Crystal	Space group	System	Theory	Remark	Result
diamond cubic Si	Fd-3m	Bi on Si's site next to Te on Si's site, net spin 0 μB at charge +3 and 1 μB at charge +2	DFT-HSE06	one charge is never the lowest (negative U); the pair isn't bound at some charges; other motions may carry the capture; such barriers missed their lab check, and real ones can be far lower	ΔEb for e⁻ capture (Marcus), initial charge state +3 1.02 eV
beta-Si3N4	P6_3/m	vacancy–O defect pair (Va_N–O_N), on the N site with 3 Si neighbours at a mean 1.73 Å and the N site with 3 Si neighbours at a mean 1.74 Å, net spin 0 μB at charge 0 and 1 μB at charge -1, in a metastable form at charge -1	DD-r2SCAN	such barriers missed their lab check, and real ones can be far lower	ΔEb for e⁻ capture (Marcus), initial charge state 0 0.18 eV